{"compound": "amorphous oxide with a metal composition of In:Ga:Zn = 1:3:6", "system": "Zn atom (neighbours O at 1.95, 1.97, 1.98, 2.16 and 2.34 Å; nearest metal Ga at 2.88 Å; 4.8 Å from the defect) at an O vacancy (charge +1; the missing O was bonded to 1 In, 1 Ga and 1 Zn; nearest metals Ga at 2.1 Å, In at 2.1 Å, Zn at 2.5 Å, Zn at 3.2 Å and Ga at 3.4 Å)", "method": "HSE06 on r2SCAN geometries", "remark": "not checked against measurements; a learned potential made the glass; the isotropic part lacks core polarization; this form is never the stable one in HSE06", "isotropic part of the ⁶⁷Zn hyperfine interaction [MHz]": 16.3, "principal ⁶⁷Zn HFCC (smallest in magnitude) [MHz]": 15.9, "intermediate-magnitude principal value of the ⁶⁷Zn hyperfine tensor [MHz]": 16.0, "principal ⁶⁷Zn HFCC (largest in magnitude) [MHz]": 17.1}
{"compound": "Al substituting for Ir at the Σ5 (310)[001] symmetric tilt grain boundary in IrAl with the CsCl structure", "system": "Ir site at 1.3 Å from the GB plane, 1 antisite/0.85 nm²", "method": "r²SCAN", "remark": "not checked against measurements", "energy change on moving the solute from a substitutional site in bulk IrAl to the segregation site [eV]": -1.67}
{"compound": "amorphous SiO2 with 4.1 OH per 100 Å² of surface", "system": "reaction O-H* + Zr(NMe2)4 → O-Zr(NMe2)3* + HNMe2 (Zr(NMe2)4 = tetrakis(dimethylamido)zirconium) at a full inhibitor layer of bis(dimethylamino)dimethylsilane (bound by SiMe2(NMe2)2 + H* → SiC4H12N* + C2H7N; 2.1 per nm²), cell footprint 1.45 nm²", "method": "HSE06-D3(BJ)//r2SCAN+rVV10", "remark": "not checked against measurements; one patch of a glass that a learned potential made; the slab has a lower form", "E_TS − E(separated reactants) [eV]": -0.08, "surface reaction barrier starting from the adsorbed state [eV]": 0.69, "reaction energy to the adsorbed products, relative to the separated reactants [eV]": -1.12, "reaction energy including product desorption, relative to the separated reactants [eV]": -0.80}
{"compound": "the aqueous conversion of [HfCl(H2O)7]³⁺ (dodecahedral, singlet) to [HfCl(H2O)8]³⁺ (capped square antiprismatic, singlet)", "system": "balanced by liquid water", "method": "ωB97M-V/SMD//B3LYP-D4 with no outer waters", "remark": "not checked against measurements", "standard Gibbs energy change at 25 °C [kJ mol⁻¹]": 25.8}
{"compound": "HfReSi", "space_group": "P-62m", "system": "DFT-r2SCAN optimised crystal structure", "method": "r2SCAN + Boltzmann transport with a constant mean free path", "remark": "this method missed its lab check; so anisotropic that a polycrystal's value can lie far from the mean", "ordinary R_H at 295 K (H ∥ a, low-field limit, negative if electron-like) [×10⁻¹⁰ m³/C]": 13.4, "ordinary part of the weak-field Hall coefficient at 295 K for H//c (R_H < 0 if electron-like) [×10⁻¹⁰ m³/C]": 27.9, "directionally averaged low-field Hall coefficient R_0 at T = 295 K [×10⁻¹⁰ m³/C]": 18.2}
{"compound": "gas-phase electron-impact dissociative ionization CHFBrI + e⁻ → F⁺ + CHBrI + 2e⁻", "method": "r2SCAN-D4//ωB97X-D3(BJ)", "0 K thermochemical limit for the reaction [eV]": 21.92}
{"compound": "GaAl7N8", "space_group": "Cm", "system": "interstitial Na, an ordered alloy", "method": "r²SCAN", "nearest-neighbour distance d_NN of Na (neighbour: N), charge +1 [Å]": 2.10}
{"compound": "amorphous oxide with a metal composition of In:Ga:Zn = 2:1:2", "system": "Zn atom (bonded to 5 O; 3.38 Å from the defect) at interstitial H (charge +1; as a hydroxyl; nearest metals Ga at 2.3 Å, Zn at 2.4 Å, Ga at 2.5 Å, Ga at 2.9 Å and In at 3.3 Å)", "method": "LAK on r2SCAN geometries", "remark": "such values missed their lab check; a learned potential made the glass; includes a lasting rearrangement of the glass", "zinc-67 quadrupolar coupling C_Q [MHz]": -19.4}
{"compound": "clean cobalt (0001) surface", "system": "ordered monolayer of the thiol C11H24S (R-SH → RS* + ½ H2, R = undecyl)", "method": "rev-vdW-DF2", "remark": "not checked against measurements; a small difference, which magnifies errors", "ΔE per added molecule (3.81 → 4.76 molecules/nm², ΔE < 0 favorable) [eV]": -2.6, "ΔE per added molecule (4.76 → 5.44 molecules/nm², ΔE < 0 favorable) [eV]": -2.7}
{"compound": "diamond-cubic Ge", "space_group": "Fd-3m", "system": "diffusion of interstitial helium, path: the lowest for long-range travel, charge 0", "method": "r²SCAN", "remark": "this method missed its lab check", "migration volume (positive if pressure raises the barrier) [Å³]": 2.6, "rate of change of the diffusion barrier with equibiaxial tensile strain in the (001) plane [meV/%]": -15, "lower limit over orientations of the slope of hopping barrier versus tensile strain, uniaxial loading along [110] [meV/%]": -25, "maximum strain derivative of the migration barrier over orientations, uniaxial stress along [110] (tensile strain positive) [meV/%]": 10}
{"compound": "4H-SiC", "space_group": "P63mc", "system": "F on C's site next to N on C's site, 4H polytype, charge 0, on the C site with 4 Si at 1.89 Å and the C site with 4 Si at 1.88 to 1.90 Å", "method": "r²SCAN", "Bader atomic charge at a single Si site (distance to defect centre: 1.7 Å) [e]": 1.96, "Bader atomic charge at a single Si site (distance to defect centre: 2.1 Å) [e]": 2.81, "Bader atomic charge at a single Si site (distance to defect centre: 2.3 Å) [e]": 2.29, "Bader atomic charge at a single C site (distance to defect centre: 2.5 Å) [e]": -2.69, "Bader atomic charge at a single Si site (distance to defect centre: 2.6 Å) [e]": 1.90, "Bader atomic charge at a single C site (distance to defect centre: 2.8 Å) [e]": -2.76}
{"compound": "H atom transfer from adsorbed (CH3)3CN to the Si-terminated Mo5Si3(110) surface, leaving CH3C(CH2)(CH3)N*", "method": "rev-vdW-DF2", "remark": "the barrier may be too low, as DFT didn't follow the whole path", "transition-state C–H bond length for the bond being broken [Å]": 2.17, "abs(ν_imag) at the TS, rigid slab [cm⁻¹]": 129, "net adsorbate charge at the transition state from Bader analysis [e]": -1.89, "ΔZPE‡ (forward) [eV]": -0.13}
{"compound": "hydroxylated (-111) face of monoclinic-phase HfO2 bearing 2.3 terminal and 2.3 bridging OH groups per square nanometer", "system": "surface O atom (bonded to Hf, and to Mo of the adsorbate; accepting an H bond from O; 0.1 Å above the adsorbate-free surface's top heavy atom) beside the adsorbed product of the step O-MoO2Cl* + H2O → O-MoO2(OH)* + HCl (earlier: MoO2Cl2 binds at O-H and loses Cl as HCl), coverage 0.76 × 10¹⁴ cm⁻²", "method": "HSE06 ΔSCF on r2SCAN+rVV10 geometries", "remark": "its lab check passed, but had no case like this; the product may have lower forms", "O 1s XPS binding energy referred to the vacuum level of the surface before adsorption and calibrated to a single measured peak [eV]": 536.32, "ΔE_B(O 1s) relative to the substrate line [eV]": 1.12}
{"compound": "a-InGaZnO4 obtained at a quenching rate of 3 K ps⁻¹", "system": "O atom (bonded to 2 In and 2 Ga; 2.80 Å from the defect) at interstitial H (charge +1; as a hydroxyl; nearest metals Zn at 2.4 Å, In at 2.6 Å, In at 2.7 Å, In at 2.8 Å and In at 2.8 Å)", "method": "r²SCAN", "remark": "such values missed their lab check; a learned potential made the glass", "¹⁷O quadrupolar coupling constant C_Q [MHz]": -1.47, "η (EFG)": 0.18}
{"compound": "La–Al co-doped polar o-phase Hf0.5Zr0.5O2 (Pca2_1) with La on 3.12% and Al on 3.12% of cation sites, compensated by vacancies on 1.56% of O sites", "system": "stress-free cell, one SQS of composition Hf15Zr15LaAlO63, uniform +P to -P reversal, polar ↔ spacer layers", "method": "r²SCAN", "remark": "not checked against measurements; another path to the same state is lower", "switching barrier E_b [meV per formula unit]": 56.7}
{"compound": "wz-AlN with a cation-site Lu concentration of 8.33%", "system": "(0001) film, in-plane biaxial strain 0%, a single quasi-random Al44Lu4N48 configuration", "method": "r2SCAN+rVV10", "(Z*_11 + Z*_22)/2 of Al, mean, with axis 3 along c [e]": 2.56, "mean Born effective charge of aluminum parallel to the c axis [e]": 2.71, "(Z*_11 + Z*_22)/2 of Lu, mean, with axis 3 along c [e]": 2.82, "mean Born effective charge of lutetium parallel to the c axis [e]": 3.09, "(Z*_11 + Z*_22)/2 of N, mean, with axis 3 along c [e]": -2.58, "mean Born effective charge of nitrogen parallel to the c axis [e]": -2.74}
{"compound": "gaseous ZrCl(OMe)2⁺", "system": "singlet, cation of: chlorodimethoxozirconium", "method": "ωB97X-D3(BJ)", "charge on the Zr atom from Hirshfeld population analysis (HPA) [e]": 1.17, "charge on the Cl atom from Hirshfeld population analysis (HPA) [e]": -0.12, "Hirshfeld charge on each methoxy ligand [e]": -0.03}
{"compound": "rutile cell of 8 TiO2 formula units with 2 Ti replaced with Al and 1 O atom removed", "system": "epitaxial (101) film at 50% of the coherent strain on SnO2, lowest in energy of the configurations tested, P1, referred to ideal rutile axes", "method": "PBEsol on r2SCAN+rVV10 geometries", "remark": "not checked against measurements", "mean Z*_aa(Al) [e]": 3.43, "mean aluminum dynamical effective charge along the b axis [e]": 3.47, "site-averaged BEC of Al along c [e]": 3.55, "mean Z*_aa(Ti) [e]": 4.92, "mean titanium dynamical effective charge along the b axis [e]": 4.95, "site-averaged BEC of Ti along c [e]": 6.33}
{"compound": "the gas-phase dissociative ionization e⁻ + Ru(C2Me2)(CO)3 → Ru(CO)3 + MeC≡CMe⁺ + 2 e⁻", "system": "C2Me2: 2-butyne", "method": "ωB97M-V//ωB97X-D3(BJ)", "remark": "not checked against measurements", "0 K thermochemical limit for the reaction [eV]": 11.06}
{"compound": "aqueous conversion of [MoCl(OH)5]²⁻ (octahedral, triplet) to [MoOCl(OH)3]²⁻ (trigonal bipyramidal, triplet)", "system": "stoichiometry completed with H₂O(l)", "method": "PBE0-D3(BJ)/SMD//B3LYP-D4 with no outer waters", "remark": "not checked against measurements", "standard Gibbs energy change at 25 °C [kJ mol⁻¹]": 12.5}
{"compound": "gas-phase dissociative ionization e⁻ + Ti(MeCp)Br3 → TiBr3⁺ + MeCp + 2 e⁻", "method": "B2GP-PLYP-D3(BJ)//ωB97X-D3(BJ)", "remark": "not checked against measurements", "0 K thermochemical limit for the reaction [eV]": 12.01}
{"compound": "BCl3 on unpassivated Cu2O(111)", "system": "molecular adsorption, coverage 0.81 nm⁻²", "method": "HSE06-D3//r2SCAN+rVV10", "remark": "not checked against measurements; the surface is metastable, as it has a lower form", "E_ad (negative values indicate attraction to the surface) [eV]": -3.09}
{"compound": "otherwise adsorbate-free Si(001)-2×1 at −1.5% in-plane strain", "system": "reaction H* + H* → H2(g) (recombinative desorption) at neighbouring atoms of two dimers in one row (Si-H and Si-H), cell cross-section 2.29 nm² parallel to the surface", "method": "r2SCAN+rVV10", "remark": "not checked against measurements; a state with two lone dangling bonds may have a lower, spin-polarized form", "energy of reaction to the separated products [eV]": 1.89, "reaction energy ΔE before by-product desorption, products adsorbed [eV]": 1.82, "desorption energy of the gas-phase product [eV]": 0.07}
{"compound": "gas-phase bond fission of IrHF3 yielding IrF3 + H", "method": "PBE0-D3(BJ)//ωB97X-D3(BJ)", "remark": "not checked against measurements", "bond dissociation energy (BDE) at 0 K [eV]": 2.44}
{"compound": "MoO(CH2CHCHCH2) on Mo(110)", "method": "rev-vdW-DF2", "remark": "close to its periodic image, so may depend on the cell's size", "Mo-C bond length of the adsorbed species [Å]": 2.29, "Mo-H bond length of the adsorbed species [Å]": 1.97, "Mo-O bond length of the adsorbed species [Å]": 2.06}
{"compound": "[Zn(CN)(H2O)5]⁺ dissolved in water", "system": "octahedral, singlet, ligand bound by 1 C; ligand, in any protonation state: cyanide", "method": "ωB97M-V/SMD//B3LYP-D4 with no outer waters", "net atomic charge of zinc from intrinsic atomic orbitals [e]": 1.53, "CN ligand charge (IAO) [e]": -0.82, "⟨q_IAO⟩ of the H₂O ligands [e]": 0.06, "maximum hydrogen IAO charge [e]": 0.432}
{"compound": "Si at the Σ7 (21-30)[0001] symmetric tilt grain boundary in hcp Ru", "system": "one solute atom per 0.61 nm²", "method": "r²SCAN", "remark": "not checked against measurements; the host has moments that may be an artifact", "FS segregation energy with the solute in its most stable site on either fracture surface, substitutional site in bulk Ru as zero (negative = bound) [eV]": -1.92}
{"compound": "Al", "space_group": "Fm-3m", "system": "free-standing 1.15 nm thick (111) film, 5 atomic layers, with 7.3 N atoms/nm² adsorbed in an ordered layer on the top face, 300 K, current along [1-21]", "method": "RPBE on rescaled r2SCAN geometries", "remark": "not checked against measurements", "ballistic-limit G/W [G₀/nm]": 12.5, "ballistic conductance per unit cross-sectional area [×10¹⁵ S/m²]": 0.825, "ratio of ballistic conductance per cross-sectional area to that of the bulk": 0.556, "fraction of bulk conductivity at the same constant scattering time": 0.333, "ballistic conductance ratio G/G_clean (same crystallographic direction)": 0.599}
{"compound": "amorphous oxide with a metal composition of In:Ga:Zn = 5:1:3", "system": "O atom (bonded to 3 In and 1 Zn; 3.50 Å from the defect) at an O vacancy holding two H (charge 0; as two H on metals; the missing O was bonded to 2 In and 1 Zn; nearest metals In at 2.1 Å, In at 2.1 Å, Zn at 2.2 Å, In at 3.2 Å and Zn at 3.2 Å)", "method": "r²SCAN", "remark": "not checked against measurements; a learned potential made the glass; with the core hole its sign may differ", "initial-state O 1s binding energy relative to the average for oxygen in the defect-free film [eV]": -0.15, "initial-state O 1s core-level shift (CLS) from the same atom's binding energy in the pristine structure [eV]": -0.09}
{"compound": "Si-O bond cleavage in Si(OH)3-OH by H2SO4 in aqueous solution", "system": "3 extra explicit H2O, [preassociated etchant] = 1 M, associative mechanism", "method": "PBE0-D3(BJ)/SMD//B3LYP-D4", "remark": "this method missed its lab check", "ΔG‡(25 °C, largest rise from reactants or any earlier minimum) [kJ mol⁻¹]": 50.8, "log10(k_Eyring/s⁻¹) per bond at 25 °C with 1 mol/L pre-associated etchant": 3.9}
{"compound": "H2O2 adsorbed on bare β-Ga2O3(010)", "system": "coverage 0.73 per nm², intact", "method": "HSE06-D3//r2SCAN+rVV10", "remark": "the surface is metastable, as it has a lower form; at best metastable, as a reacted form is lower in r2SCAN+rVV10", "E_ad (negative values indicate attraction to the surface) [eV]": -2.15}
{"compound": "Ti substituting for Al at the (211) twin boundary in θ-CuAl2", "system": "one solute atom per 0.74 nm²", "method": "RPBE", "remark": "not checked against measurements", "Rice-Wang strengthening energy per solute atom (positive = strengthening, negative = embrittling), solute in its most stable site on either fracture surface [eV]": 0.51}